1. monoclinic ZrO2 (P21/c), La on Zr's site next to N on O's site, charge +1, spin 1/2, on the O site with 3 Zr at a mean 2.09 Å, about C1 symmetry, nucleus: Zr with 7 O at 2.06 to 2.33 Å, 3.22 Å from the atom with the most spin: r2SCAN on HSE06 geometries (remark: the isotropic part lacks core polarization; in a test radical the isotropic part was over 25% off the all-electron value) axial ⁹¹Zr hyperfine coupling b (A∥ = a + 2b) -1.86 MHz
2. ordered Hf0.5Zr0.5O2 (Pc), F dopant on an O site paired with a La dopant on a Hf site (FO–LaHf), polar orthorhombic phase, Hf and Zr in alternate (001) planes, charge -1, spin 1/2, on the O site with 1 Hf and 2 Zr at a mean 2.11 Å, about C1 symmetry, nucleus: Zr with 7 O at 2.07 to 2.21 Å, 3.31 Å from the atom with the most spin: DD-PBE0 on HSE06 geometries (remark: hardly checked against measurements for such a metal; the orbital term is left out, and may be large; the isotropic part lacks core polarization) axial ⁹¹Zr hyperfine coupling b (A∥ = a + 2b) -3.37 MHz